ωB97M-V/SMD//B3LYP-D4 predicts that the intermediate in the aqueous cleavage of the Si-O bond of Si(CH3)3-OSiH3 (a cluster model of a low-k organosilicate) by acetic acid (3 further explicit waters, etchant at 1 mol/L, associative path; at this point: adduct) has a Wiberg bond order between the central Si and the leaving O of 0.42, an IAO atomic charge at the Si centre of 1.48 e and a q_IAO(leaving O) of -0.98 e.

RPBE + defect scattering theory gives a chlorine atom occupying an aluminum lattice site in Al3Zr [I4/mmm, #139] (Al(4d) site in the D0_23 phase) (remark: not checked against measurements) an isotropic average of the dilute-limit defect resistivity per at.% of 39.6 μΩ cm per at.%.

r2SCAN+rVV10//PBE0-D3(BJ) gives the gas-phase reaction O2 → 2 O (remark: not checked against measurements) an enthalpy change for the reaction at 298 K of 538.8 kJ/mol.

transition-state theory with Eckart tunneling on ωB97M-V//ωB97X-D3(BJ) gives the vapor-phase ligand metathesis of B(CH3)3 with AlCl3 giving BCl(CH3)2 and Al(CH3)Cl2 (remark: not checked against measurements) a log₁₀[k_∞(100 °C)/(cm³ molec⁻¹ s⁻¹)] of -18.4, a log₁₀[k_∞(200 °C)/(cm³ molec⁻¹ s⁻¹)] of -17.6, a log₁₀[k_∞(300 °C)/(cm³ molec⁻¹ s⁻¹)] of -17.0 and a log₁₀[k_∞(400 °C)/(cm³ molec⁻¹ s⁻¹)] of -16.5.